First-principles data

r2SCAN+rVV10 gives Cs₂GeSe₂S in C2/m a nearest neighbours (Ge–Se) of 2.29 Å, a nearest neighbours (Ge–S) of 2.31 Å and a nearest neighbours (Cs–Se) of 3.50 Å.